Computed values

[HSE06 + Boltzmann transport with a constant mean free path] ZrLiSe2 (P-3m1, #164), r2SCAN-relaxed structure (remark: the same calculation in r2SCAN missed its lab check; the lattice has imaginary phonons at 295 K in one or more functionals; so anisotropic that a polycrystal's value can lie far from the mean): Hall carrier concentration nH at 295 K (from the magnitude of the mean RH) = 2.28 ×10²² cm⁻³, μH/λ at 295 K (mean free path λ in nm) = 1.52 cm²/Vs
[r²SCAN + Boltzmann transport with a constant mean free path] SrPb (Cmcm), r2SCAN structure, axes c < a < b (remark: this method missed its lab check; so anisotropic that a polycrystal's value can lie far from the mean): Hall carrier concentration nH at 295 K (from the magnitude of the mean RH) = 0.604 ×10²² cm⁻³, μH/λ at 295 K (mean free path λ in nm) = 2.81 cm²/Vs
[r²SCAN + Boltzmann transport with a constant mean free path] PdTiSi (Pnma, #62), geometry optimized at the r²SCAN level, axis convention b < a < c (remark: this method missed its lab check): Hall carrier concentration nH at 295 K (from the magnitude of the mean RH) = 0.127 ×10²² cm⁻³, μH/λ at 295 K (mean free path λ in nm) = 4.64 cm²/Vs
[r²SCAN with spin–orbit coupling + Boltzmann transport with a constant mean free path] CaBe2Ge2 (P4/nmm), r2SCAN structure (remark: the same calculation in r2SCAN missed its lab check; so anisotropic that a polycrystal's value can lie far from the mean): Hall carrier concentration nH at 295 K (from the magnitude of the mean RH) = 1.31 ×10²² cm⁻³, μH/λ at 295 K (mean free path λ in nm) = 2.23 cm²/Vs
[r²SCAN + Boltzmann transport with a constant mean free path] LaRhIn5 (P4/mmm), r2SCAN structure (remark: this method missed its lab check; the bands' parts of the mean Hall coefficient nearly cancel, so unequal scattering could change even its sign): Hall carrier concentration nH at 295 K (from the magnitude of the mean RH) = 11.4 ×10²² cm⁻³, μH/λ at 295 K (mean free path λ in nm) = 0.299 cm²/Vs
[r²SCAN with spin–orbit coupling + Boltzmann transport with a constant mean free path] BiPb3Pt (P4_2/mnm, #136), r2SCAN-relaxed structure (remark: the same calculation in r2SCAN missed its lab check; without dispersion, so weakly bound layers or chains may lie too far apart; the mean Hall coefficient's sign depends on the scattering that is assumed): Hall carrier concentration nH at 295 K (from the magnitude of the mean RH) = 2.94 ×10²² cm⁻³, μH/λ at 295 K (mean free path λ in nm) = 0.776 cm²/Vs
[LAK + Boltzmann transport with a constant mean free path] CsCl-type CuY, r2SCAN-relaxed structure (remark: the same calculation in r2SCAN missed its lab check): Hall carrier concentration nH at 295 K (from the magnitude of the mean RH) = 5.88 ×10²² cm⁻³, μH/λ at 295 K (mean free path λ in nm) = 0.949 cm²/Vs
[HSE06 + Boltzmann transport with a constant mean free path] Ga2NiLa (Cmmm, #65), r²SCAN geometry, a < c < b setting (remark: the same calculation in r2SCAN missed its lab check; so anisotropic that a polycrystal's value can lie far from the mean): Hall carrier concentration nH at 295 K (from the magnitude of the mean RH) = 7.03 ×10²² cm⁻³, μH/λ at 295 K (mean free path λ in nm) = 0.659 cm²/Vs
[r²SCAN with spin–orbit coupling + Boltzmann transport with a constant mean free path] Ni4Hf3Ge4 (Immm, #71), r2SCAN-relaxed structure, a < b < c (remark: the same calculation in r2SCAN missed its lab check; so anisotropic that a polycrystal's value can lie far from the mean): Hall carrier concentration nH at 295 K (from the magnitude of the mean RH) = 0.734 ×10²² cm⁻³, μH/λ at 295 K (mean free path λ in nm) = 2.25 cm²/Vs
[PBEsol + Boltzmann transport with a constant mean free path] Pb2Y (Cmcm, #63), geometry optimized at the r²SCAN level, axis convention c < a < b (remark: the same calculation in r2SCAN missed its lab check): Hall carrier concentration nH at 295 K (from the magnitude of the mean RH) = 15.5 ×10²² cm⁻³, μH/λ at 295 K (mean free path λ in nm) = 0.265 cm²/Vs
[PBEsol + Boltzmann transport with a constant mean free path] Ni7Y3B2 (P6_3/mmc, #194), r2SCAN-relaxed structure (remark: the same calculation in r2SCAN missed its lab check): Hall carrier concentration nH at 295 K (from the magnitude of the mean RH) = 1.12 ×10²² cm⁻³, μH/λ at 295 K (mean free path λ in nm) = 2.77 cm²/Vs
[LAK + Boltzmann transport with a constant mean free path] Pd2BaP2 (P4/mmm, #123), r2SCAN-relaxed structure (remark: the same calculation in r2SCAN missed its lab check; so anisotropic that a polycrystal's value can lie far from the mean): Hall carrier concentration nH at 295 K (from the magnitude of the mean RH) = 3.01 ×10²² cm⁻³, μH/λ at 295 K (mean free path λ in nm) = 0.925 cm²/Vs
[r²SCAN + Boltzmann transport with a constant mean free path] antiperovskite Sc3InC (Pm-3m), r2SCAN structure (remark: this method missed its lab check; its Fermi surface is small, so slight doping could change this greatly): Hall carrier concentration nH at 295 K (from the magnitude of the mean RH) = 0.0425 ×10²² cm⁻³, μH/λ at 295 K (mean free path λ in nm) = 6.41 cm²/Vs
[PBEsol + Boltzmann transport with a constant mean free path] SrAu2 (Imma), r2SCAN structure, axes a < b < c (remark: the same calculation in r2SCAN missed its lab check): Hall carrier concentration nH at 295 K (from the magnitude of the mean RH) = 1.97 ×10²² cm⁻³, μH/λ at 295 K (mean free path λ in nm) = 1.67 cm²/Vs
[HSE06 + Boltzmann transport with a constant mean free path] SnNb2C MAX phase, r2SCAN-relaxed structure (remark: the same calculation in r2SCAN missed its lab check): Hall carrier concentration nH at 295 K (from the magnitude of the mean RH) = 2.82 ×10²² cm⁻³, μH/λ at 295 K (mean free path λ in nm) = 1.87 cm²/Vs
[r²SCAN + Boltzmann transport with a constant mean free path] Chevrel phase Mo6CaS8, r2SCAN-relaxed structure (remark: this method missed its lab check): Hall carrier concentration nH at 295 K (from the magnitude of the mean RH) = 1.02 ×10²² cm⁻³, μH/λ at 295 K (mean free path λ in nm) = 1.73 cm²/Vs
[HSE06 + Boltzmann transport with a constant mean free path] Al3Ru2 (I4/mmm, #139), r2SCAN-relaxed structure (remark: the same calculation in r2SCAN missed its lab check; so anisotropic that a polycrystal's value can lie far from the mean): Hall carrier concentration nH at 295 K (from the magnitude of the mean RH) = 1.97 ×10²² cm⁻³, μH/λ at 295 K (mean free path λ in nm) = 1.84 cm²/Vs
[r²SCAN + Boltzmann transport with a constant mean free path] LaRuSi2 (P21/m), r2SCAN structure, axes b < a < c (remark: this method missed its lab check): Hall carrier concentration nH at 295 K (from the magnitude of the mean RH) = 3.37 ×10²² cm⁻³, μH/λ at 295 K (mean free path λ in nm) = 0.894 cm²/Vs
[r²SCAN with spin–orbit coupling + Boltzmann transport with a constant mean free path] NbPtGe (Pnma), r2SCAN structure, axes b < a < c (remark: the same calculation in r2SCAN missed its lab check): Hall carrier concentration nH at 295 K (from the magnitude of the mean RH) = 2.03 ×10²² cm⁻³, μH/λ at 295 K (mean free path λ in nm) = 1.34 cm²/Vs
[LAK + Boltzmann transport with a constant mean free path] Mo6SbS8 (R-3, #148), r2SCAN-relaxed structure (remark: the same calculation in r2SCAN missed its lab check; so anisotropic that a polycrystal's value can lie far from the mean): Hall carrier concentration nH at 295 K (from the magnitude of the mean RH) = 0.747 ×10²² cm⁻³, μH/λ at 295 K (mean free path λ in nm) = 1.90 cm²/Vs
[LAK + Boltzmann transport with a constant mean free path] cubic Laves phase Os2La, r2SCAN-relaxed structure (remark: the same calculation in r2SCAN missed its lab check): Hall carrier concentration nH at 295 K (from the magnitude of the mean RH) = 2.62 ×10²² cm⁻³, μH/λ at 295 K (mean free path λ in nm) = 2.24 cm²/Vs
[PBEsol + Boltzmann transport with a constant mean free path] rock-salt ScSe, r2SCAN-relaxed structure (remark: the same calculation in r2SCAN missed its lab check; the lattice has imaginary phonons at 295 K in one or more functionals): Hall carrier concentration nH at 295 K (from the magnitude of the mean RH) = 3.07 ×10²² cm⁻³, μH/λ at 295 K (mean free path λ in nm) = 2.13 cm²/Vs
[HSE06 + Boltzmann transport with a constant mean free path] CdCaGe (P-62m, #189), r2SCAN-relaxed structure (remark: the same calculation in r2SCAN missed its lab check; its Fermi surface is small, so slight doping could change this greatly; this method found a gap on its coarse mesh, which may be false): Hall carrier concentration nH at 295 K (from the magnitude of the mean RH) = 0.0953 ×10²² cm⁻³, μH/λ at 295 K (mean free path λ in nm) = 1.58 cm²/Vs
[LAK + Boltzmann transport with a constant mean free path] Ni2LaSi2 (I4/mmm, #139), r2SCAN-relaxed structure (remark: the same calculation in r2SCAN missed its lab check): Hall carrier concentration nH at 295 K (from the magnitude of the mean RH) = 8.29 ×10²² cm⁻³, μH/λ at 295 K (mean free path λ in nm) = 0.656 cm²/Vs
[PBEsol + Boltzmann transport with a constant mean free path] AgTi2 (I4/mmm, #139), r2SCAN-relaxed structure (remark: the same calculation in r2SCAN missed its lab check): Hall carrier concentration nH at 295 K (from the magnitude of the mean RH) = 6.05 ×10²² cm⁻³, μH/λ at 295 K (mean free path λ in nm) = 0.745 cm²/Vs
[HSE06 + Boltzmann transport with a constant mean free path] Hf5CuSb3 (P63/mcm), r2SCAN structure (remark: the same calculation in r2SCAN missed its lab check; so anisotropic that a polycrystal's value can lie far from the mean): Hall carrier concentration nH at 295 K (from the magnitude of the mean RH) = 1.35 ×10²² cm⁻³, μH/λ at 295 K (mean free path λ in nm) = 2.08 cm²/Vs
[HSE06 + Boltzmann transport with a constant mean free path] NaTl-type GaLi, r2SCAN-relaxed structure (remark: the same calculation in r2SCAN missed its lab check; may not be converged): Hall carrier concentration nH at 295 K (from the magnitude of the mean RH) = 0.297 ×10²² cm⁻³, μH/λ at 295 K (mean free path λ in nm) = 2.48 cm²/Vs
[LAK + Boltzmann transport with a constant mean free path] BaCu2Sb2 (P4/nmm), r2SCAN structure (remark: the same calculation in r2SCAN missed its lab check; so anisotropic that a polycrystal's value can lie far from the mean): Hall carrier concentration nH at 295 K (from the magnitude of the mean RH) = 1.09 ×10²² cm⁻³, μH/λ at 295 K (mean free path λ in nm) = 2.88 cm²/Vs
[r²SCAN + Boltzmann transport with a constant mean free path] Ni4ZrP2 (P4_2/mnm, #136), r2SCAN-relaxed structure (remark: this method missed its lab check): Hall carrier concentration nH at 295 K (from the magnitude of the mean RH) = 8.62 ×10²² cm⁻³, μH/λ at 295 K (mean free path λ in nm) = 0.604 cm²/Vs
[r²SCAN with spin–orbit coupling + Boltzmann transport with a constant mean free path] Pb3InZr5 (P6_3/mcm, #193), r2SCAN-relaxed structure (remark: the same calculation in r2SCAN missed its lab check; so anisotropic that a polycrystal's value can lie far from the mean): Hall carrier concentration nH at 295 K (from the magnitude of the mean RH) = 2.29 ×10²² cm⁻³, μH/λ at 295 K (mean free path λ in nm) = 1.04 cm²/Vs
[r²SCAN + Boltzmann transport with a constant mean free path] CaBe2Ge2-type Ir2LaSi2, r2SCAN-relaxed structure (remark: this method missed its lab check; so anisotropic that a polycrystal's value can lie far from the mean): Hall carrier concentration nH at 295 K (from the magnitude of the mean RH) = 2.45 ×10²² cm⁻³, μH/λ at 295 K (mean free path λ in nm) = 1.70 cm²/Vs
[r²SCAN + Boltzmann transport with a constant mean free path] AgCa (Cmcm, #63), r²SCAN geometry, a < c < b setting (remark: this method missed its lab check): Hall carrier concentration nH at 295 K (from the magnitude of the mean RH) = 11.1 ×10²² cm⁻³, μH/λ at 295 K (mean free path λ in nm) = 0.414 cm²/Vs